Calculated properties

Within r²SCAN, Ba2Cu2Al3 (space group C2/m) is found to have an Im ε$_{inter}$ at ħω = 0.5 eV of 56, an Im ε$_{inter}$ at ħω = 0.75 eV of 31, an Im ε$_{inter}$ at ħω = 1 eV of 26, an Im ε$_{inter}$ at ħω = 1.25 eV of 22, an Im ε$_{inter}$ at ħω = 1.5 eV of 20 and an Im ε$_{inter}$ at ħω = 2 eV of 18.